C5H14AsF3O2P2 (P-1, triclinic) was studied in r2SCAN+rVV10 shifted to the HSE06 gap, where its direct absorption onset at α = 1 μm⁻¹ equals 6.66 eV, its calculated onset–gap separation (E_onset − E_gap) equals 0.03 eV, its direct absorption onset at α = 10 μm⁻¹ equals 6.69 eV, its α at 589 nm (direct transitions only) equals 0.00 per μm and its theoretical maximum power conversion efficiency of a 0.5 μm thick solar cell from direct absorption equals 0.0 %.
BaCsO4Pa (I4mm, tetragonal) was studied in r2SCAN shifted to the HSE06 gap + SOC, where its direct absorption onset at α = 1 μm⁻¹ equals 5.05 eV, its calculated onset–gap separation (E_onset − E_gap) equals 0.40 eV, its direct absorption onset at α = 10 μm⁻¹ equals 5.94 eV, its α at 589 nm (direct transitions only) equals 0.00 per μm and its theoretical maximum power conversion efficiency of a 0.5 μm thick solar cell from direct absorption equals 0.0 %.
Within r2SCAN+rVV10 shifted to the HSE06 gap, AlInNa2S4 (I-4, tetragonal) is found to have a direct absorption onset at α = 1 μm⁻¹ of 3.86 eV, a calculated onset–gap separation (E_onset − E_gap) of 0.09 eV, a direct absorption onset at α = 10 μm⁻¹ of 4.60 eV, an α at 589 nm (direct transitions only) of 0.00 per μm and a theoretical maximum power conversion efficiency of a 0.5 μm thick solar cell from direct absorption of 0.2 %.
Rb2Mg2HF5 (P4/mmm) was studied in r2SCAN shifted to the HSE06 gap, where its direct absorption onset at α = 1 μm⁻¹ equals 7.60 eV, its calculated onset–gap separation (E_onset − E_gap) equals 0.13 eV, its direct absorption onset at α = 10 μm⁻¹ equals 7.85 eV, its α at 589 nm (direct transitions only) equals 0.00 per μm and its theoretical maximum power conversion efficiency of a 0.5 μm thick solar cell from direct absorption equals 0.0 %.
CaLi2S4Sn (I-42m, tetragonal) was studied in r2SCAN shifted to the HSE06 gap, where its direct absorption onset at α = 1 μm⁻¹ equals 4.05 eV, its calculated onset–gap separation (E_onset − E_gap) equals 0.54 eV, its direct absorption onset at α = 10 μm⁻¹ equals 4.19 eV, its α at 589 nm (direct transitions only) equals 0.00 per μm and its theoretical maximum power conversion efficiency of a 0.5 μm thick solar cell from direct absorption equals 0.0 %.
Within r2SCAN+rVV10 shifted to the HSE06 gap, Cl4Pa (I4_1/amd, tetragonal) is found to have a direct absorption onset at α = 1 μm⁻¹ of 3.41 eV, a calculated onset–gap separation (E_onset − E_gap) of 0.37 eV, a direct absorption onset at α = 10 μm⁻¹ of 5.68 eV, an α at 589 nm (direct transitions only) of 0.00 per μm and a theoretical maximum power conversion efficiency of a 0.5 μm thick solar cell from direct absorption of 1.4 %.
Li3MnV(P2O7)2 (P1) was studied in r2SCAN+U shifted to the HSE06 gap, where its direct absorption onset at α = 1 μm⁻¹ equals 3.46 eV, its calculated onset–gap separation (E_onset − E_gap) equals 0.16 eV, its direct absorption onset at α = 10 μm⁻¹ equals 6.28 eV, its α at 589 nm (direct transitions only) equals 0.00 per μm and its theoretical maximum power conversion efficiency of a 0.5 μm thick solar cell from direct absorption equals 1.6 %.
ClH2I3La2 (P3m1, trigonal) was studied in r2SCAN+rVV10 shifted to the HSE06 gap, where its direct absorption onset at α = 1 μm⁻¹ equals 4.34 eV, its calculated onset–gap separation (E_onset − E_gap) equals 0.18 eV, its direct absorption onset at α = 10 μm⁻¹ equals 4.55 eV, its α at 589 nm (direct transitions only) equals 0.00 per μm and its theoretical maximum power conversion efficiency of a 0.5 μm thick solar cell from direct absorption equals 0.0 %.
Within r2SCAN+U shifted to the HSE06 gap, FeO9P3 (P-1, triclinic) is found to have a direct absorption onset at α = 1 μm⁻¹ of 3.63 eV, a calculated onset–gap separation (E_onset − E_gap) of 0.16 eV, a direct absorption onset at α = 10 μm⁻¹ of 3.83 eV, an α at 589 nm (direct transitions only) of 0.00 per μm and a theoretical maximum power conversion efficiency of a 0.5 μm thick solar cell from direct absorption of 0.8 %.
AgHgO4V (C2, monoclinic) was studied in r2SCAN shifted to the HSE06 gap, where its direct absorption onset at α = 1 μm⁻¹ equals 3.23 eV, its calculated onset–gap separation (E_onset − E_gap) equals 0.44 eV, its direct absorption onset at α = 10 μm⁻¹ equals 4.19 eV, its α at 589 nm (direct transitions only) equals 0.00 per μm and its theoretical maximum power conversion efficiency of a 0.5 μm thick solar cell from direct absorption equals 2.2 %.
Cs3DyLa2Se6 (C2/m, monoclinic) was studied in r2SCAN+rVV10 shifted to the HSE06 gap (remark: 4f levels left out), where its direct absorption onset at α = 1 μm⁻¹ equals 3.21 eV, its calculated onset–gap separation (E_onset − E_gap) equals 0.41 eV, its direct absorption onset at α = 10 μm⁻¹ equals 3.35 eV, its α at 589 nm (direct transitions only) equals 0.00 per μm and its theoretical maximum power conversion efficiency of a 0.5 μm thick solar cell from direct absorption equals 2.5 %.
Within r2SCAN+rVV10 shifted to the HSE06 gap, Cs2LiPS4 (P-1) is found to have a direct absorption onset at α = 1 μm⁻¹ of 4.20 eV, a calculated onset–gap separation (E_onset − E_gap) of 0.19 eV, a direct absorption onset at α = 10 μm⁻¹ of 4.70 eV, an α at 589 nm (direct transitions only) of 0.00 per μm and a theoretical maximum power conversion efficiency of a 0.5 μm thick solar cell from direct absorption of 0.0 %.
Within r2SCAN shifted to the HSE06 gap, Li2SrSe2 (P-3m1) is found to have a direct absorption onset at α = 1 μm⁻¹ of 4.12 eV, a calculated onset–gap separation (E_onset − E_gap) of 0.30 eV, a direct absorption onset at α = 10 μm⁻¹ of 4.33 eV, an α at 589 nm (direct transitions only) of 0.00 per μm and a theoretical maximum power conversion efficiency of a 0.5 μm thick solar cell from direct absorption of 0.0 %.
Within r2SCAN shifted to the HSE06 gap, monoclinic double perovskite HfLa2MgO6 is found to have a direct absorption onset at α = 1 μm⁻¹ of 6.26 eV, a calculated onset–gap separation (E_onset − E_gap) of 0.08 eV, a direct absorption onset at α = 10 μm⁻¹ of 6.48 eV, an α at 589 nm (direct transitions only) of 0.00 per μm and a theoretical maximum power conversion efficiency of a 0.5 μm thick solar cell from direct absorption of 0.0 %.
Within r2SCAN shifted to the HSE06 gap + SOC, CaI3Rb (Cmcm, orthorhombic) is found to have a direct absorption onset at α = 1 μm⁻¹ of 4.74 eV, a calculated onset–gap separation (E_onset − E_gap) of 0.39 eV, a direct absorption onset at α = 10 μm⁻¹ of 5.42 eV, an α at 589 nm (direct transitions only) of 0.00 per μm and a theoretical maximum power conversion efficiency of a 0.5 μm thick solar cell from direct absorption of 0.0 %.
Within r2SCAN shifted to the HSE06 gap, NaO6ReSr2 (P2_1/c, monoclinic) is found to have a direct absorption onset at α = 1 μm⁻¹ of 3.89 eV, a calculated onset–gap separation (E_onset − E_gap) of 0.29 eV, a direct absorption onset at α = 10 μm⁻¹ of 4.09 eV, an α at 589 nm (direct transitions only) of 0.00 per μm and a theoretical maximum power conversion efficiency of a 0.5 μm thick solar cell from direct absorption of 0.2 %.
CoF8Na5 (Cmmm, orthorhombic) was studied in r2SCAN+U shifted to the HSE06 gap, where its direct absorption onset at α = 1 μm⁻¹ equals 4.55 eV, its calculated onset–gap separation (E_onset − E_gap) equals 0.43 eV, its direct absorption onset at α = 10 μm⁻¹ equals 5.13 eV, its α at 589 nm (direct transitions only) equals 0.00 per μm and its theoretical maximum power conversion efficiency of a 0.5 μm thick solar cell from direct absorption equals 0.0 %.
Within r2SCAN shifted to the HSE06 gap + SOC, PbAlBrCl4 (C2/m) is found to have a direct absorption onset at α = 1 μm⁻¹ of 4.16 eV, a calculated onset–gap separation (E_onset − E_gap) of 0.09 eV, a direct absorption onset at α = 10 μm⁻¹ of 4.32 eV, an α at 589 nm (direct transitions only) of 0.00 per μm and a theoretical maximum power conversion efficiency of a 0.5 μm thick solar cell from direct absorption of 0.0 %.
Within r2SCAN+U shifted to the HSE06 gap, RbMnPO4 (P21) is found to have a direct absorption onset at α = 1 μm⁻¹ of 5.58 eV, a calculated onset–gap separation (E_onset − E_gap) of 1.03 eV, a direct absorption onset at α = 10 μm⁻¹ of 7.02 eV, an α at 589 nm (direct transitions only) of 0.00 per μm and a theoretical maximum power conversion efficiency of a 0.5 μm thick solar cell from direct absorption of 0.0 %.
RbNiScF6 (Imma) was studied in r2SCAN+U shifted to the HSE06 gap, where its direct absorption onset at α = 1 μm⁻¹ equals 6.60 eV, its calculated onset–gap separation (E_onset − E_gap) equals 0.49 eV, its direct absorption onset at α = 10 μm⁻¹ equals 8.67 eV, its α at 589 nm (direct transitions only) equals 0.00 per μm and its theoretical maximum power conversion efficiency of a 0.5 μm thick solar cell from direct absorption equals 0.0 %.
F6FrSb (R-3, rhombohedral) was studied in r2SCAN shifted to the HSE06 gap + SOC, where its direct absorption onset at α = 1 μm⁻¹ equals 7.53 eV, its calculated onset–gap separation (E_onset − E_gap) equals 0.24 eV, its direct absorption onset at α = 10 μm⁻¹ equals 8.12 eV, its α at 589 nm (direct transitions only) equals 0.00 per μm and its theoretical maximum power conversion efficiency of a 0.5 μm thick solar cell from direct absorption equals 0.0 %.
C12H12N2O2S2 (P2_1/c, monoclinic) was studied in r2SCAN+rVV10 shifted to the HSE06 gap, where its direct absorption onset at α = 1 μm⁻¹ equals 3.85 eV, its calculated onset–gap separation (E_onset − E_gap) equals 0.02 eV, its direct absorption onset at α = 10 μm⁻¹ equals 3.90 eV, its α at 589 nm (direct transitions only) equals 0.00 per μm and its theoretical maximum power conversion efficiency of a 0.5 μm thick solar cell from direct absorption equals 0.2 %.
C4H6FKN2O6S (P-1, triclinic) was studied in r2SCAN+rVV10 shifted to the HSE06 gap, where its direct absorption onset at α = 1 μm⁻¹ equals 5.72 eV, its calculated onset–gap separation (E_onset − E_gap) equals 0.02 eV, its direct absorption onset at α = 10 μm⁻¹ equals 5.79 eV, its α at 589 nm (direct transitions only) equals 0.00 per μm and its theoretical maximum power conversion efficiency of a 0.5 μm thick solar cell from direct absorption equals 0.0 %.
Within r2SCAN shifted to the HSE06 gap, CCuLiO3 (Ibca, orthorhombic) is found to have a direct absorption onset at α = 1 μm⁻¹ of 4.36 eV, a calculated onset–gap separation (E_onset − E_gap) of 0.10 eV, a direct absorption onset at α = 10 μm⁻¹ of 4.42 eV, an α at 589 nm (direct transitions only) of 0.00 per μm and a theoretical maximum power conversion efficiency of a 0.5 μm thick solar cell from direct absorption of 0.0 %.